r²SCAN gives LaSn3 (Pm-3m) (on the lattice of LaPb3) (remark: doubtful) a density of states within about 0.2 eV of the Fermi level of 0.573 states/eV per atom and a mean Fermi velocity of 6.049 10⁵ m/s. PBEsol predicts that ordered PdGe₀.₅Si₀.₅ (P2₁, no. 4) ((001) in-plane biaxial strain of -1.6%) has a density of states within about 0.2 eV of the Fermi level of 0.294 states/eV per atom, an energy relative to the unstrained cell of 2.831 meV/atom and a mean in-plane stress, positive in tension of -1.930 GPa. RPBE predicts that CrTiMoN3 (P3m1) (on the lattice of CrTiZrN3) has a density of states within about 0.2 eV of the Fermi level of 0.484 states/eV per atom, a spin polarisation near the Fermi level of -8.33 % and a largest spin moment on one atom of 2.354 μB. r²SCAN predicts that WCu (P4/mmm, no. 123) ((001) in-plane biaxial strain of -1%) has a density of states within about 0.2 eV of the Fermi level of 0.723 states/eV per atom and a mean Fermi velocity of 5.261 10⁵ m/s.